{"formula": "ZnxMg1−xSe (x = 0.9375)/AlAs interface, strained to GaAs0.4375P0.5625 (110)", "xc": "HSE06 + SOC", "remark": "this method failed a lab check: barrier for electrons", "conduction band lineup (AlAs measured from Zn0.9375Mg0.0625Se) [eV]": -0.108}
{"formula": "film of MgCl2(0001) (P-3m1) on AgAlS2(110) (I-42d)", "xc": "r2SCAN+rVV10", "work of separation [J/m^2]": 0.155, "minimum atom–atom distance between film and substrate [Å]": 3.40, "interfacial dipole energy [eV]": -0.0430}